Simulation summary

## YScPd2 (space group Fm-3m), (110) surface, 9.5 Å film
DFT-r2SCAN results
surface energy: 1.10 J/m2

## ZrS2I2, Te incorporated on the S sublattice (TeS) (site 2 of 2) in a sheet, 1/12 substitution
HISS results
theoretical widest gap near the Fermi level: 2.428 eV
theoretical gap between filled and empty levels: 2.428 eV

## Sc2MoO6 (space group P42/mnm, no. 136)
HISS results
theoretical band gap: 3.75 eV

## Pd3S2 (space group R32, no. 155)
r2SCAN+SOC results
remark: doubtful: it includes the strain energy of another functional's geometry
formation energy: -0.29 eV/atom

## Rb2ZnGe (space group Cmcm, no. 63), (010) facet, film thickness 7.8 Å
DFT-PBEsol results
work function: 1.85 eV

## TaNbMo4P6 (space group P-6m2)
DFT-r2SCAN results
density of states within about 0.4 eV of the Fermi level: 0.418 states/eV per atom

## Cd3S2Se (space group Cc, no. 9), (010) facet, film thickness 7.3 Å
HSEsol results
ionization energy: 6.46 eV

## PtIn4 (space group P4/nbm)
DFT-HSE06 results
remark: doubtful: it includes the strain energy of another functional's geometry
formation energy: -0.32 eV/atom

## LiUN2 (space group I41/amd), (001) surface, 13.8 Å film
SevenNet-l3i5 (machine-learned potential) results
surface energy: 0.63 J/m2

## OsGa2 (space group Fddd, no. 70), (001) facet, film thickness 10.9 Å
WC results
remark: doubtful: it includes the strain energy of another functional's geometry
surface energy: 2.00 J/m2

## Mg12B23C (space group C2, no. 5), middle impurity pair
DFT-PBEsol results
density of states within about 0.4 eV of the Fermi level: 0.214 states/eV per atom

## Ir5InAl4 (space group P4/mmm, no. 123), Cd incorporated on the In sublattice (CdIn), 1/4 substitution
DFT-PBEsol results
substitution energy: 0.17 eV

## Sc2TaNbGe2 (space group P-4m2, no. 115), (001) facet, film thickness 7.4 Å
MACE-MPA-0 (machine-learned potential) results
surface energy: 1.09 J/m2

## Zr3Ru3Ge2Si (space group P-62m, no. 189)
MACE-MPA-0 (machine-learned potential) results
shear modulus (Hill average): 87.17 GPa
Young's modulus (Hill average): 229.1 GPa
elastic constant C11: 316.4 GPa
elastic constant C12: 151.6 GPa
elastic constant C13: 165.8 GPa
elastic constant C33: 254.9 GPa

## Sc2VNi9 (space group P4/mmm, no. 123), W incorporated on the vanadium sublattice (W_V), 1/4 substitution
r2SCAN+rVV10 results
substitution energy: 0.50 eV

## GdVO3 (space group Pnma, no. 62), (100) facet, film thickness 5.6 Å
DFT-r2SCAN results
remark: not the ground state
ionization energy: 3.17 eV